Computed values

PBEsol ΔSCF on r2SCAN geometries run on zinc-blende CdTe in F-43m, Zn on Cd's site, charge 0, atom: Cd with 4 Te at 2.84 to 2.85 Å, 4.6 Å from the defect (remark: such values missed their lab check, which had only other elements) finished: change in cadmium 3d binding energy from its perfect-crystal value = 0.01 eV
HSE06 ΔSCF on r2SCAN geometries run on indium monophosphide, Cd_In-S_P, charge 0, atom: Cd with 3 P at 2.52 Å and 1 S at 2.70 Å, part of the defect (remark: such values missed their lab check, which had only other elements; one k-point can split like atoms by about 0.3 eV) finished: ΔEB(Cd 3d) relative to Cd_In (q = -1) = 0.54 eV
r2SCAN ΔSCF run on gallium mononitride, Cd_Ga-V_N, charge +2, atom: Cd with 3 N at 2.14 Å, part of the defect (remark: such values missed their lab check, which had only other elements) finished: ΔEB(Cd 3d) relative to Cd_Ga (q = -1) = 2.05 eV, initial-state Cd 3d binding-energy shift with respect to the Cd_Ga defect with charge -1 = 2.14 eV, Cd 3d XPS shift due to final-state effects (referenced to cadmium substituting for gallium in the -1 charge state) = -0.09 eV